DFT results

Calculations on the Bi_Ge defect (site 9 of 13) in Ge13Si3 in R3m (substituted fraction x = 1/39) with PET-OMAD-S (machine-learned potential) yield a substitution energy E_sub of 1.16 eV.
Calculations on the Rh_Mg defect (site 1 of 2) in Mg2SiO4 (magnesium orthosilicate) in P-3m1 (substituted fraction x = 1/12) with LDA (remark: doubtful: it includes the strain energy of another functional's geometry) yield a substitution energy E_sub of 6.88 eV.
With LDA, we obtain for Bi substituting for Se in IrPS3Se in P-1 (1 in 6) (remark: doubtful: it includes the strain energy of another functional's geometry) a substitution energy E_sub of 1.31 eV.
With r2SCAN, we obtain for Ba substituting for Sr in SrPd2Al in R-3m (1 in 8) a substitution energy E_sub of 0.17 eV.
Calculations on the Ni_Cu defect (next to 4 Cu, 2 Ge and 6 Zn) in Cu6Zn5Ge in P2/m (substituted fraction x = 1/12) with r2SCAN yield a substitution energy E_sub of -0.42 eV.
With HSE06, we obtain for the Pb_Ga defect (site 2 of 2) in In2GeGa2Te5 in Cm (substituted fraction x = 1/6) a substitution energy E_sub of -0.25 eV.
Calculations on the Cd_Ca defect in Ca2MgPd3Sb4 in P-4m2 (substituted fraction x = 1/8) with HSE06 yield a substitution energy E_sub of 2.89 eV.
Calculations on the Zr_Sc defect in ScIrCoGa in F-43m (substituted fraction x = 1/8) with PBEsol yield a substitution energy E_sub of 0.21 eV.
Calculations on the C_N defect in Ti6N in P-31m (substituted fraction x = 1/4) with N12 (remark: doubtful: it includes the strain energy of another functional's geometry) yield a substitution energy E_sub of 2.10 eV.
With optB88-vdW, we obtain for the P_N defect in Ga4NAs2Sb in I-4 (substituted fraction x = 1/4) (remark: doubtful: it includes the strain energy of another functional's geometry) a substitution energy E_sub of -0.20 eV.
Calculations on the As_O defect (site 1 of 6) in Zn2BiVO6 in P-1 (substituted fraction x = 1/24) with r2SCAN+D3(BJ)-ATM yield a substitution energy E_sub of 6.23 eV.
With TM, we obtain for the As_Si defect (site 3 of 3) in Y2Ir3PtSi4 in C222 (substituted fraction x = 1/12) (remark: doubtful: it includes the strain energy of another functional's geometry) a substitution energy E_sub of 0.80 eV.
Calculations on the Hg_Cu defect in Cs4Cu2SbBi in Amm2 (substituted fraction x = 1/8) with HSE06 (remark: doubtful: it includes the strain energy of another functional's geometry) yield a substitution energy E_sub of 0.44 eV.
Calculations on the Ge_Ga defect in Na3GaF6 (sodium hexafluorogallate) in R-3 (substituted fraction x = 1/4) with BEEF-vdW (remark: doubtful: it includes the strain energy of another functional's geometry) yield a substitution energy E_sub of 2.71 eV.
Calculations on the Ru_Co defect in Hf4CoBi2 in C2/c (substituted fraction x = 1/4) with HSE06 yield a substitution energy E_sub of -1.30 eV.
With r2SCAN+rVV10, we obtain for the W_Zr defect in Hf3Zr2CN4 in C2/m (substituted fraction x = 1/6) a substitution energy E_sub of 3.10 eV.
Calculations on the Mn_Cr defect in L12 CrNi3 in Pm-3m (substituted fraction x = 1/8) with r2SCAN yield a substitution energy E_sub of -0.58 eV.
Calculations on the Au_Cu defect in CuAsO4 in I-4 (substituted fraction x = 1/4) with r2SCAN+D3(BJ)-ATM yield a substitution energy E_sub of 0.86 eV.
Calculations on the Sc_Hf defect in Ba2HfTe4 in P21/m (substituted fraction x = 1/4) with TM (remark: doubtful: it includes the strain energy of another functional's geometry) yield a substitution energy E_sub of -0.24 eV.
With r2SCAN+D3(BJ), we obtain for P substituting for Te (site 3 of 3) in SnPt3S5Te3 in P1 (1 in 6) (remark: doubtful: it includes the strain energy of another functional's geometry) a substitution energy E_sub of 0.67 eV.
Calculations on the Ta_Ba defect in K2NiF4-type Ba2ZrO4 (substituted fraction x = 1/10) with PBEsol yield a substitution energy E_sub of 5.56 eV.
Calculations on the Sb_Bi defect in CsBiO2 in C2/c (substituted fraction x = 1/8) with PBEsol yield a substitution energy E_sub of -0.62 eV.
Calculations on the Cu_Co defect in CoPt3 in Pm-3m (substituted fraction x = 1/8) with r2SCAN yield a substitution energy E_sub of 0.17 eV.
Calculations on the Ni_Al defect in purple plague (AuAl2) in Fm-3m (substituted fraction x = 1/16) with r2SCAN yield a substitution energy E_sub of 1.43 eV.
With r2SCAN+rVV10, we obtain for the Sr_Ba defect (10-fold site) in Ba2V3O9 in P21 (substituted fraction x = 1/4) (remark: doubtful: it includes the strain energy of another functional's geometry) a substitution energy E_sub of 0.12 eV.
With r2SCAN+rVV10, we obtain for the Ga_In defect in Zr2AgIn in I4/mmm (substituted fraction x = 1/8) a substitution energy E_sub of -0.25 eV.
With PBEsol, we obtain for Ba substituting for Cs in CsRb3K2As2 in P3m1 (1 in 4) a substitution energy E_sub of -0.51 eV.
Calculations on Ag substituting for Zn (site 1 of 4) in Hg3Zn4Te7 in Cm (1 in 12) with TM (remark: doubtful: it includes the strain energy of another functional's geometry) yield a substitution energy E_sub of 1.02 eV.
With PBEsol, we obtain for the Co_Ti defect (6-fold site) in ε-titanium monoxide (substituted fraction x = 1/18) a substitution energy E_sub of 4.16 eV.
With PET-OMat-S (machine-learned potential), we obtain for the In_Cd defect (site 2 of 4) in Cd4GeSe6 in Cc (substituted fraction x = 1/16) a substitution energy E_sub of 0.26 eV.
Calculations on the Te_Sb defect (site 3 of 3) in Ga3PSb2 in Pmm2 (substituted fraction x = 1/8) with r2SCAN+D3(BJ)-ATM+SOC (remark: doubtful: it includes the strain energy of another functional's geometry) yield a substitution energy E_sub of 0.33 eV.
Calculations on the Bi_Te defect in Cd3SSeTe in Cc (substituted fraction x = 1/6) with MS1 (remark: doubtful: it includes the strain energy of another functional's geometry) yield a substitution energy E_sub of 2.02 eV.